Computed values

According to DFT (r2SCAN), ErNiSi3 (erbium nickel silicide) (Cmmm, No. 65) has a C_abs/V of a small sphere in water (400–700 nm) of 12 μm²/μm³ and a C_abs/V of a small sphere in water (700–1350 nm) of 5.5 μm²/μm³.
At the DFT (r2SCAN) level, the Ni-Rh-Pt compound NiRh2Pt (P4/mmm, No. 123) shows a C_abs/V of a small sphere in water (400–700 nm) of 8.6 μm²/μm³ and a C_abs/V of a small sphere in water (700–1350 nm) of 2.0 μm²/μm³.
According to DFT (r2SCAN), the Mg-Ni-In compound Mg4Ni3In8 (P-4m2, No. 115) has a C_abs/V of a small sphere in water (400–700 nm) of 12 μm²/μm³ and a C_abs/V of a small sphere in water (700–1350 nm) of 2.2 μm²/μm³.
At the DFT (r2SCAN) level, LaNi2GaN (lanthanum nickel gallium nitride) (Cmcm, No. 63) shows a C_abs/V of a small sphere in water (400–700 nm) of 23 μm²/μm³ and a C_abs/V of a small sphere in water (700–1350 nm) of 5.6 μm²/μm³.
According to DFT (r2SCAN), MnCo3C (manganese cobalt carbide) (Pm-3m, No. 221) has a C_abs/V of a small sphere in water (400–700 nm) of 12 μm²/μm³ and a C_abs/V of a small sphere in water (700–1350 nm) of 4.5 μm²/μm³.
According to DFT (r2SCAN), Sc4La2Si3O2 (I4/mmm, No. 139) has a C_abs/V of a small sphere in water (400–700 nm) of 15 μm²/μm³ and a C_abs/V of a small sphere in water (700–1350 nm) of 6.2 μm²/μm³.
According to DFT (r2SCAN), the Hf-Mn compound Hf2Mn (P-3m1, No. 164) has a C_abs/V of a small sphere in water (400–700 nm) of 15 μm²/μm³ and a C_abs/V of a small sphere in water (700–1350 nm) of 4.2 μm²/μm³.
According to DFT (r2SCAN), YNi4Ge (yttrium nickel germanide) (Cmmm, No. 65) has a C_abs/V of a small sphere in water (400–700 nm) of 23 μm²/μm³ and a C_abs/V of a small sphere in water (700–1350 nm) of 4.5 μm²/μm³.